r²SCAN+rVV10 gives the etch step (*N)2SiF2 + HF(g) + HF(g) → (*N)SiF3 + *NH + HF(g) (HF breaking the Si-N back bond, with a second HF as the proton's relay; once the site has reacted with 1 HF) on amorphous Si3N4 functionalized with NH2 (4.3/nm²) and NH (4.3/nm²) (at the Si that starts bonded to F at 1.59, F at 1.61, N at 1.73 and N at 1.75 Å, whose 1.73 Å bond breaks, 1.16 nm² cell) (remark: its edge-sharing tetrahedra may be unusually reactive; one patch of a glass that a learned potential made; one site of one small amorphous model; the surface is metastable, as it has a lower form) a length of the new Si-F bond in the product of 1.58 Å and a length of the new N-H bond in the product of 1.02 Å.
r²SCAN ΔSCF on r²SCAN+rVV10 geometries gives a C atom (in C2H4O; bonded to 3 H and C) of reacted MeCHO (turned into C3H7O (with CH3 from the slab, on Si)) on (101) surface of α-cristobalite SiO2 bearing 2.4 trimethylsiloxy and 2.4 OH groups per square nanometer (coverage 0.61 per nm²) (remark: not checked against measurements; one of several forms of this termination; other products may be lower) a core-level C 1s binding-energy shift (relative to C bonded to 3 H and C in gaseous MeCHO) of -1.54 eV, an initial-state part of the C 1s shift (relative to C bonded to 3 H and C in gaseous MeCHO) of -0.51 eV and a final-state (screening) part of the C 1s shift (relative to C bonded to 3 H and C in gaseous MeCHO) of -1.03 eV.
optB88-vdW//rev-vdW-DF2 predicts that A15 Mo3Si (Pm-3n) (remark: not checked against measurements) has a harmonic free energy of formation at 200 °C of -0.246 eV/atom, a harmonic free energy of formation at 300 °C of -0.245 eV/atom and a harmonic free energy of formation at 400 °C of -0.245 eV/atom.
LDA on r²SCAN+rVV10 geometries predicts that a proton bound to O at the 180° domain wall on (010) in polar orthorhombic (Pca21) ZrO2 (with the tetragonal pattern reversed and the polar layers in register, which is locally Pbca, charge +1, defect at (0.25, 0.75, 0.25) of the non-polar parent's cell, 3-fold O site, one defect per 54 Å² of wall) (remark: not checked against measurements; uncorrected for its images' field, which can attract the wall) has a binding energy to the wall (positive if they attract) of 0.015 eV and a size of its energy difference between the two domains of 0.001 eV.
HSE06 on r²SCAN+rVV10 geometries predicts that a slab model of the tetragonal HfO2 (110) surface (P42/nmc, free-standing, 4 cation layers) (indexed on a 3.6 × 3.6 × 5.2 Å cell, with 2 × (O replaced by 2 F) on each face per 26 Å² cell) (remark: not checked against measurements; the film left that phase as it relaxed, and what it became depends on the search) has an excess energy per surface area (mean of both faces, relative to the crystal and free HF and H2O at 0 K) of -1.670 J/m², an energy relative to the bulk monoclinic (P21/c) phase and free HF and H2O at 0 K of -523.0 meV per cation and a magnitude of the difference between its faces' vacuum levels of 0.00 eV.
RPBE + dilute-defect thermodynamics gives Al vacancy in Ni2Al3 (P-3m1) (the 2d Al site) (remark: not checked against measurements) an effective formation energy at low temperature (stoichiometric crystal) of 2.61 eV.
transition-state theory on ωB97M-V//r²SCAN+rVV10 predicts that aniline adsorbed on 4H-SiC(0001) surface with one OH group bonded to each topmost Si (0.98 nm² cell, gas at 10 Pa) (remark: not checked against measurements; on the hexagonally stacked one of this polytype's two terraces) has a log10 of the equilibrium fractional coverage by the intact molecule, ignoring reactions (250 °C) of -7.1.
DFT-PBEsol gives a germanium atom occupying a cobalt lattice site (Ge_Co) in B20 CoSi (remark: not checked against measurements) a lowest principal value of the elastic dipole (positive if it expands the crystal) of 11.5 eV, a middle principal value of the elastic dipole (positive if it expands the crystal) of 11.5 eV and a highest principal value of the elastic dipole (positive if it expands the crystal) of 15.1 eV.
HSE06 on r²SCAN geometries gives an In atom (bonded to 6 O; to 5 O without the defect; 2.81 Å from the defect) at interstitial H (charge +1; as a hydroxyl; nearest metals Zn at 2.4 Å, Ga at 2.5 Å, Ga at 2.6 Å, In at 2.8 Å and In at 3.0 Å) in a-InGaZnO4 (low density, 4.75 g/cc) (remark: such values missed their lab check, which had only other elements; a learned potential made the glass; includes a lasting rearrangement of the glass) a quadrupole coupling C_Q of ¹¹⁵In of 252 MHz.
LAK on r²SCAN geometries gives heavily doped InAs (F-43m) with 3.12% substitution of In by Zn ([Zn] = 5.6×10²⁰ cm⁻³) (periodic array of neutral dopants, at the undoped r2SCAN+rVV10 lattice, no spin-orbit coupling) (remark: not checked against measurements) a dopant scattering potential for holes (rms matrix element times cell volume, between states 0.52 Å⁻¹ apart and 0.24 eV from the band edge) of 30 eV Å³.
PBEsol on r²SCAN geometries predicts that dissolved Al in titanium silicide (Ti5Si3) (P6_3/mcm) (rich limits set by the pure elements or spontaneous vacancies, ignoring other compounds) (remark: the same calculation in r2SCAN missed its lab check) has an equilibrium activation energy of diffusion by Ti vacancies, from its most stable site (Ti-rich) of 7.27 eV and an equilibrium activation energy of diffusion by Ti vacancies, from its most stable site (Si-rich) of 4.06 eV.
transition-state theory on rev-vdW-DF2//r²SCAN+rVV10 predicts that the reaction O-H* + Hf(NMe2)4 → O-Hf(NMe2)3* + HNMe2 (Hf(NMe2)4 = tetrakis(dimethylamido)hafnium) at a full inhibitor layer of acetic acid (bound by AcOH + OH* → C2H3O2* + H2O; 3.9 per nm²), less one molecule per cell, on amorphous Ta2O5 with 4.7 OH per 100 Å² of surface (1.27 nm² cell, gas at 10 Pa) (remark: not checked against measurements; from a constrained structure, not a true saddle; one patch of a glass that a learned potential made; the separated products may be too high; the slab has a lower form; with estimated vibrations) has a log10 of the net rate per site in s⁻¹, ignoring competing reactions (150 °C) of 4.1, a log10 of the net rate per site in s⁻¹, ignoring competing reactions (250 °C) of 3.5 and a log10 of the net rate per site in s⁻¹, ignoring competing reactions (350 °C) of 2.0.
DFT-HSE06 gives intermetallic LiLuSn (P6_3mc) (r2SCAN structure) (remark: this method found a gap on its coarse mesh, which may be false) a mean Fermi velocity of 5.23 ×10⁵ m/s.
DFT-PBEsol gives LiPtAl2 (Fm-3m) (r2SCAN structure) a product ρλ of resistivity and mean free path (constant mean free path) of 10.7 ×10⁻¹⁶ Ω m².
r²SCAN+rVV10//rev-vdW-DF2 gives ScHBr2 on the Al/Sc-terminated (111) surface of Al3Sc (remark: the same calculation in rev-vdW-DF2 missed its lab check) a formation energy (against Sc(s), HBr(g) and H2(g)) of -5.76 eV.
DFT-PBEsol predicts that Pca2₁ Hf0.5Zr0.5O2 with 3.12% Ba on cation sites, compensated by vacancies on 1.56% of O sites ((111) film at +1% biaxial strain, one quasi-random Zr16Hf15BaO63 cell, single domain, axis 1 the long one and 3 along the polarization as counted from fluorite) (remark: not checked against measurements) has an elastic constant C11 of 329 GPa, an elastic constant C22 of 346 GPa, an elastic constant C33 of 349 GPa, an elastic constant C23 of 113 GPa, an elastic constant C13 of 98 GPa and an elastic constant C12 of 122 GPa.
B2GP-PLYP-D3(BJ)//ωB97X-D3(BJ) predicts that gas-phase negative ion formation via e⁻ + CH2Br2 → CH2Br + Br⁻ (remark: not checked against measurements) has a thermochemical threshold energy at 0 K of -0.55 eV.
LAK on r²SCAN geometries predicts that an In atom (bonded to 6 O at 2.08 to 2.54 Å) in amorphous In-Ga-Zn oxide (In:Ga:Zn = 3:1:2) (defect-free, quenched sample 7) (remark: such values missed their lab check, which had only other elements; a learned potential made the glass) has a quadrupole coupling C_Q of ¹¹⁵In of -147 MHz.
DFT-r2SCAN gives boron diffusing interstitially in bcc Ta (path: the lowest for long-range travel) a migration barrier of 1.05 eV.
PBE0-D3(BJ)//ωB97X-D3(BJ) gives the gas-phase dissociative ionization e⁻ + SeH(OEt) → SeH + OEt⁺ (rearranged) + 2 e⁻ (remark: not checked against measurements) a thermochemical threshold energy at 0 K of 8.42 eV.
LAK on r²SCAN geometries predicts that a Zn atom (neighbours O at 1.92, 1.93, 1.99 and 2.08 Å; nearest metal Zn at 2.84 Å; 4.91 Å from the defect) at an O vacancy holding one H (charge 0; as H on metal; the missing O was bonded to 1 Ga and 3 Zn; nearest metals Ga at 1.8 Å, Zn at 1.9 Å, Zn at 2.4 Å, Zn at 2.7 Å and Ga at 2.9 Å) in a-InGaZnO (In:Ga:Zn = 1:3:6) (remark: not checked against measurements; a learned potential made the glass; it may ionize in a larger cell; the isotropic part lacks core polarization; this form is never the stable one in HSE06) has an isotropic ⁶⁷Zn hyperfine coupling of 22.0 MHz, a principal ⁶⁷Zn hyperfine value (smallest in size) of 20.9 MHz, a principal ⁶⁷Zn hyperfine value (middle in size) of 21.4 MHz and a principal ⁶⁷Zn hyperfine value (largest in size) of 23.7 MHz.
rev-vdW-DF2 gives Ag in place of one Ru atom 3.0 Å below the Ru(10-10) surface (remark: this method missed its lab check on pure metals) a substitution energy (Ag taken from solid Ag, Ru returned to solid Ru) of 1.89 eV and a segregation energy (from the like site 4.6 Å deep, negative if this site is favored) of 0.16 eV.
rev-vdW-DF2 gives single Y atom on free-standing monolayer 1H-TaS2 with a single Ta vacancy (remark: not checked against measurements; leaving the opening costs more) a barrier to pass through the sheet from its deepest site of 1.84 eV.
rev-vdW-DF2 predicts that the reaction Al(C2H5)(acac)* → Al(acac)* + C2H5* on Al/Ni-terminated NiAl(110) (acac: acetylacetonate) (remark: this method puts whole depositions too far uphill) has a reaction energy (each species adsorbed separately) of 0.60 eV.
RPBE gives Ni migration along the Σ5 (210)[001] symmetric tilt grain boundary in fcc Ag (remark: the same calculation in r2SCAN missed its lab check) an energy of the substitutional Ni above the most stable state of Ni there of 0.00 eV and an energy of the pair of substitutional Ni and a vacancy on Ag sites above the most stable state of Ni there of 0.04 eV.
HSE06 on r²SCAN+rVV10 geometries gives Si on the Al site at the 180° domain boundary on the (21-30) plane in wurtzite AlN (an IDB* with a kink every 2½ cells, whose step moves those kinks, charge +1, one defect per 82 Å² of wall) (remark: not checked against measurements) a barrier for the same area of wall without the defect of 1.011 eV.
B2GP-PLYP-D3(BJ)//ωB97X-D3(BJ) gives gaseous SiHBr (name: bromosilylene) (remark: not checked against measurements) a vertical electron affinity of 1.07 eV, an adiabatic electron affinity of 1.26 eV and an anion vertical detachment energy of 1.39 eV.
ωB97M-V/SMD//B3LYP-D4 gives the third intermediate in the aqueous cleavage of the Ge-O bond of Ge(OH)3-OSiH3 (a cluster model of SiGe's oxide) by two HF (3 further explicit waters, etchant at 1 mol/L, its parts already together, associative path; at this point: adduct) a Ge-O Wiberg bond order (bond to the leaving group) of 0.63, an intrinsic atomic orbital charge on the central Ge of 1.76 e and an intrinsic atomic orbital charge on the leaving O of -1.00 e.
r²SCAN ΔSCF on r²SCAN+rVV10 geometries predicts that a surface Ir atom (bonded to 9 Ir, and to Br of the adsorbate; 1.2 Å below the adsorbate-free surface's top heavy atom; one of 2 alike) beside reacted Br2 (split into 2 × Br (on Ir)) on p(2×2)-O/Ir(111) (0.25 ML, fcc hollow) (coverage 0.98 per nm²) (remark: other products may be lower) has a core-level Ir 4f7/2 binding energy (from the Fermi level, calibrated to one measured line) of 60.52 eV, a core-level Ir 4f7/2 binding-energy shift (relative to the substrate's own line) of -0.29 eV, an initial-state part of the Ir 4f7/2 shift (relative to the substrate's own line) of -0.35 eV and a final-state (screening) part of the Ir 4f7/2 shift (relative to the substrate's own line) of 0.06 eV.
B3LYP-D4/C-PCM gives the second transition state in the aqueous cleavage of the Zn-O bond of Zn(OH)(H2O)2-OSn(OH)3 (a cluster model of an oxide of In, Ga, Zn or Sn, such as IGZO or ITO) by H2O2 (keeping its O-O bond) (3 further explicit waters, etchant at 1 mol/L, a path on which the metal first binds the new group; at this point: 2 Zn-O bonds break) a Zn-O distance (bond to the leaving group) of 2.667 Å and a magnitude of the imaginary frequency of 84 cm-1.
RPBE//rev-vdW-DF2 predicts that Ti(CH3CH(CH3)O) adsorbed on Al-terminated γ-TiAl(110) (remark: the same calculation in rev-vdW-DF2 missed its lab check) has a formation energy (against Ti(s), CH4(g), H2O(g) and H2(g)) of 1.56 eV.
BEEF-vdW + harmonic transition-state theory on rescaled rev-vdW-DF2 geometries and vibrations predicts that inward diffusion of N at the Si-terminated MnP-type RhSi(011) surface (axes b < a < c, 1.3 N atoms/nm², from its most stable site up to 2.15 Å deep to that 2.15 to 4.3 Å deep) (remark: not checked against measurements; a whole plane shifted sideways, so it may depend on the slab's size) has a log10 of the rate constant in s⁻¹ (200 °C) of -3.4, a log10 of the rate constant in s⁻¹ (300 °C) of -0.5 and a log10 of the rate constant in s⁻¹ (400 °C) of 1.5.